| Formula | Symmetry | System | measured | Method | Remark | Result |
|---|---|---|---|---|---|---|
| arsenic selenide | - | 2D slab, using the As2S3 cell parameters | - | HSE06@PBE | - | EA 3.5 eV |
| yttrium scandate | R32, no. 155 | - | - | r2SCAN meta-GGA | - | frequency of the lowest Γ-point optical mode (negative values denote imaginary frequencies) 166.7 cm-1 |
| manganese(II) telluride | I-4m2, no. 119 | - | MnTe (hexagonal, P63/mmc): density 6.2 g/cm³ | DFT (PBEsol) | - | a 4.402 angstrom; lattice parameter c 6.044 angstrom; mass density 5.176 g/cm^3; average nearest-neighbor distance 2.670 angstrom; minimum first-shell coordination distance d_min of Te 2.670 angstrom; longest Te bond length in the first coordination shell 2.670 angstrom |
| AlGa6As6Sb | Cm, no. 8 | - | - | PET-OMat-S (machine-learned potential) | without LO-TO splitting | highest optical phonon frequency at Γ 341 cm-1 |
| InGa2As2Sb | Cm, no. 8 | - | - | PET-OMat-S (machine-learned potential) | - | bulk modulus K 50 GPa |
| copper gallium oxide | Cmc21, no. 36 | -0.8% [001] uniaxial strain | - | rev-vdW-DF2 | - | energy relative to the unstrained structure 0.221 meV atom⁻¹; tension-positive uniaxial stress -0.649 GPa |
| GaInSSe | P3m1, no. 156 | ε_biax = -2.4% in the (0001) plane | - | PBE+D3(BJ) | - | V/N 25 A^3/atom |
| Zn3S2Se | P63mc, no. 186 | - | - | WC | - | formation enthalpy -0.7 eV atom⁻¹ |
| MoVLa2N4 | P-6m2, no. 187 | - | - | DFT (PBE) | - | V/N 13 A^3/atom |
| alpha-SnCN2H5I3 | Amm2, no. 38 | +1.5% [010] uniaxial strain | - | SevenNet-l3i5 (machine-learned potential) | - | energy relative to the unstrained structure 0.114 meV atom⁻¹; tension-positive uniaxial stress 0.118 GPa |
| ZnY2O4 | R3m, no. 160 | ε_biax = -4.5% in the (11-20) plane | - | PET-OMat-S (machine-learned potential) | - | energy relative to the unstrained structure 24.45 meV atom⁻¹; ⟨σ∥⟩ (tension positive) -5.537 GPa |
| MnCoFe6 | R-3m | - | - | MACE-MPA-0 (machine-learned potential) | - | stiffness matrix element C44 80.87 GPa |